DFT results

r²SCAN gives cubic CaScRuH₆ (space group F4̄3m) a maximum atomic magnetic moment μ_max of 0.28 μ_B, a saturation magnetisation μ_0M_s of 0.08 T, a magnitude of the spin polarisation of the Fermi-level density of states of 36 % and a FM stabilisation energy against the most favourable competing order of 4 meV per magnetic atom. r²SCAN gives orthorhombic LiScB₂C₂ (space group Cmc2₁) a total magnetic moment per atom of 0.00 Bohr magnetons per atom.